At the RPBE//rev-vdW-DF2 level, cleavage of a bond to H in BH2N(C(CH3)(NCH3))(CH3)* forming BHN(C(CH3)(NCH3))(CH3)* and H* on ruthenium (0001) (remark: a lower, chelated state may have been missed) shows an activation energy (Ea) relative to the adsorbed reactant state of 0.16 eV. At the HSEsol level, a substitutional In impurity at the Sn site paired with a substitutional In impurity at the Sn site (InSn–InSn) in rutile SnO2 in No. 136 (ground-state configuration in each charge state) (remark: the pair may not be bound; not checked against measurements) shows a P_min (q = -2, EF at VBM), lowest principal value of the elastic dipole tensor Pij (P > 0 for expansion) of 12.5 eV, a middle eigenvalue of the elastic dipole tensor, charge state -2, EF at the valence band maximum (positive for lattice expansion) of 13.1 eV and an elastic dipole tensor, max. principal value (q = -2, EF at VBM, > 0 for expansion) of 15.0 eV. At the HSE06 ΔSCF on r2SCAN+rVV10 geometries level, a C atom (bonded to 3 H and C) of intact adsorbed EtCOOH on clean (-111)-oriented monoclinic ZrO2 surface (surface coverage 0.75 nm⁻²) (remark: not checked against measurements; at best metastable, as a reacted form is lower; a bond of the surface opens) shows a C 1s core-level shift relative to C bonded to 3 H and C in gas-phase EtCOOH of -1.20 eV. According to LAK on r2SCAN geometries, a Zn atom (bonded to 4 O at 1.89 to 2.11 Å) in amorphous InGaZnO4 (cooled at 3 K/ps) (defect-free, quenched sample 6) (remark: such values missed their lab check; a learned potential made the glass; the sign means little, as η is near 1) has a QCC C_Q for Zn-67 of -27.5 MHz. According to DD-r2SCAN, vanadium (V, which isn't a vacancy) on Ti's site in tetragonal SrTiO3 in I4/mcm (net spin 1 μB at charge 0 and 2 μB at charge -1) (remark: depends on the cell's size; may include a distortion of the host itself) has an offset ΔQ of the potential energy curve minima for charge states 0 and -1 of 2.47 amu^½ Å and a peak atomic displacement for the 0/-1 charge-state pair of 0.22 Å. At the r2SCAN level, a Mo atom (bonded to 1 O at 2.13 Å, 1 B at 2.17 Å and 8 Mo at 2.46 to 3.01 Å; bonded to the added B; 0.3 Å into the electrode from the electrode's outer plane) at interstitial B (1.2 Å outside the electrode's outer plane) in a stack of sandwich of non-crystalline Al2O3 between molybdenum (110) slabs enriched in oxygen by 6.2 atoms per nm² (remark: one small model of the interface; the stack has a lower, rebuilt form; includes a wider rearrangement of the stack; atoms move off their sites) shows a topological (Bader) charge of Mo in the ground state of 0.30 e. According to PBEsol on HSE06 geometries, a substitutional P impurity at the Si site paired with a substitutional P impurity at the Si site (PSi–PSi) in Si2N2O in No. 36 (charge -1, spin 1/2, about C1 symmetry, nucleus: Si with 1 O at 1.62 Å and 3 N at 1.71 to 1.74 Å, 2.63 Å from the atom with the most spin) (remark: this charge is never the stable one) has a spin density integrated over the atom's Voronoi cell of 0.021 electrons. According to ωB97X-D3(BJ), the exit-channel complex of the gas-phase ReF6 + TiCl4 → ReClF5 + TiCl3F ligand exchange (multiplicity = 2) has a S − ΣS(free reactants) at 298 K, 1 bar of -130.6 J/(mol K), a total Hirshfeld charge of the reactant 1 fragment of -0.08 e and a spin density summed over the first reactant's atoms of 0.91. According to HSE06 on r2SCAN geometries, an O atom (bonded to 1 In and 2 Ga; 3.14 Å from the defect) at an O vacancy (charge +2; the missing O was bonded to 2 In and 1 Ga; nearest metals Ga at 2.0 Å, In at 2.5 Å, In at 3.0 Å, In at 3.2 Å and Ga at 3.4 Å) in amorphous In-Ga-O with In:Ga = 3:1 (remark: such values missed their lab check; a learned potential made the glass; includes a lasting rearrangement of the glass) has a C_Q(¹⁷O) of 5.41 MHz. At the HSE06 level, a substitutional B impurity at the Al site paired with a substitutional C impurity at the N site (BAl–CN) in aluminum nitride (AlN) (charge 0, spin 1/2, about C1 symmetry, nucleus: Al with 3 N at 1.87 to 1.90 Å and 1 C at 2.00 Å, 2.0 Å from the atom with the most spin) shows an aluminum-27 nuclear quadrupole coupling eQV_zz/h of 4.12 MHz, a quadrupolar asymmetry parameter ηQ of 0.65, a spin density integrated over the atom's Voronoi cell of 0.011 electrons, a s contribution to the site's PAW-sphere spin magnetisation of -0.002 electrons and a d-orbital spin population in the atom's PAW sphere of 0.005 electrons. According to LAK on r2SCAN geometries, an O atom (bonded to 2 In, 1 Ga and 1 Zn at 1.82 to 2.63 Å) in amorphous In-Ga-Zn oxide (In:Ga:Zn = 2:1:3) (defect-free, quenched sample 3) (remark: such values missed their lab check; a learned potential made the glass; the sign means little, as η is near 1) has a C_Q(¹⁷O) of -3.07 MHz. At the r2SCAN level, decohesion between adjacent (0001) planes in platinum cobalt oxide (PtCoO2) in No. 166 (delafossite, cut between planes 2.00 Å apart, O-terminated on one side and Pt-terminated on the other) (remark: r2SCAN probably overstates the clean faces' magnetism) shows an unrelaxed E_sep (opening δ = 1.05 Å) of 3.552 J m-2, an unrelaxed E_sep (opening δ = 1.4 Å) of 4.115 J m-2, an unrelaxed E_sep (opening δ = 1.9 Å) of 4.482 J m-2, an unrelaxed E_sep (opening δ = 2.6 Å) of 4.747 J m-2 and an unrelaxed E_sep (opening δ = 3.6 Å) of 4.834 J m-2. According to r2SCAN on r2SCAN+rVV10 geometries, an O atom (in C2H6GaO; bonded to H and Ga, and to Hf of the surface) of the adsorbed product of the step O-GaEt2* + H2O → O-GaEt(OH)* + C2H6 (earlier: GaEt3 binds at O-H and loses Et as C2H6) on hydroxyl-covered monoclinic HfO2(-111) with OH densities of 2.3 nm⁻² (terminal) and 2.3 nm⁻² (bridging) (surface coverage 0.76 nm⁻²) (remark: the product may have lower forms) has a Q_Bader of O (ground state) of -1.31 e, a final-state Bader charge of O, including the core-hole charge of -0.85 e and an extra electrons in the adsorbate's Bader volumes with the core hole relative to the ground state (overestimate of charge transfer) of 0.22. According to ωB97X-D3(BJ), the AlH(CH3)2···PH3 precursor complex on the gas-phase protolysis pathway to AlH(CH3)(PH2) + CH4 (singlet state) has a S − ΣS(free reactants) at 298 K, 1 bar of -138.9 J/(mol K) and a total Hirshfeld charge of the reactant 1 fragment of -0.28 e. According to harmonic transition-state theory on rev-vdW-DF2, the reaction Cu(Cp)* → Cu* + (Cp)* on Al/Cu-terminated θ-CuAl2(101) (remark: this method missed its lab check on barriers; the saddle has no imaginary mode on a rigid slab; the surface itself rearranges) has a log10(kf/s⁻¹) at 200 °C of 10.1, a log10(kf/s⁻¹) at 300 °C of 10.6, a log10(kf/s⁻¹) at 400 °C of 10.9 and a log10 of the backward rate constant in site⁻¹ s⁻¹ at 300 °C and unit coverages of 11.1. According to r2SCAN+rVV10, an O atom (bonded to C and Ti, and to Al of the surface; O-C 1.45 Å, O-Ti 1.95 Å, O-surface Al 1.84 Å) of intact adsorbed Ti(OiPr)4 on amorphous Al2O3 with a surface OH density of 7.2 nm⁻² (surface coverage 0.45 nm⁻²) (remark: one small patch, and a learned potential made the glass; the surface is metastable, as it has a lower form; a bond of the surface opens) has a Δz above the uppermost heavy atom of the adsorbate-free surface of 0.1 Å.